First-principles data

1. rhombohedral FeVO₃ (R32): r²SCAN+U ΔHf -2.1 eV/atom
2. orthorhombic In₃GaP₄ (Pmn2₁): hybrid DFT (HSE06) ΔHf -0.4 eV/atom
3. tetragonal LiAgCuAlSe₄ (I4̄): r²SCAN+rVV10 ΔHf -0.6 eV/atom
4. hexagonal DyHgGa (P6₃mc): DFT (PBEsol) ΔHf -0.6 eV/atom
5. monoclinic Se₈S (C2): r²SCAN+rVV10 ΔHf 0.0 eV/atom
6. rhombohedral Mg₄ScO₅ (R3̄m): DFT (r2SCAN) ΔHf -3.0 eV/atom
7. Y2NbC2 (P-3m1): vdW-DF3-opt2 ΔHf -0.5 eV/atom
8. Li3MnF6 (P1): r²SCAN+U ΔHf -3.0 eV/atom
9. monoclinic Y₄ZrRuRhN (Cc): DFT (r2SCAN) ΔHf -0.8 eV/atom
10. rhombohedral Li₄ZnGa₂ (R3̄m): DFT (r2SCAN) ΔHf -0.3 eV/atom
11. monoclinic Ba₂InNpS₆ (P2₁/c): DFT (r2SCAN) ΔHf -1.7 eV/atom
12. Li5CuO3 (P3m1): r²SCAN+U ΔHf -1.7 eV/atom
13. monoclinic B₃ON₂F (P2₁): r²SCAN+rVV10 ΔHf -2.0 eV/atom
14. tetragonal GaBP₂ (I4̄2d): DFT (r2SCAN) ΔHf -0.4 eV/atom
15. rhombohedral Li₄W₃O₈ (R3m): DFT (PBEsol) ΔHf -2.1 eV/atom
16. orthorhombic V₂Cr₂SiB₆ (Cmmm): DFT (r2SCAN) ΔHf -0.6 eV/atom
17. BaAgP (P63/mmc): r²SCAN+rVV10 ΔHf -0.9 eV/atom
18. trigonal YScBe₂B₂ (P3̄m1): DFT (r2SCAN) ΔHf -0.3 eV/atom
19. spinel CoRh₂O₄: r²SCAN+U ΔHf -1.1 eV/atom
20. tetragonal WGe₂ (I4/mmm): DFT (r2SCAN) ΔHf 0.1 eV/atom
21. BaPt2B2 (I4/mmm): DFT-LDA ΔHf -0.4 eV/atom
22. orthorhombic CaTi₂O₅ (Cmcm): DFT (r2SCAN) ΔHf -3.4 eV/atom
23. tetragonal AgAlGeSe₄ (I4̄): r²SCAN+rVV10 ΔHf -0.5 eV/atom
24. tetragonal MgVO₂ (P4/mmm): r²SCAN+U ΔHf -2.6 eV/atom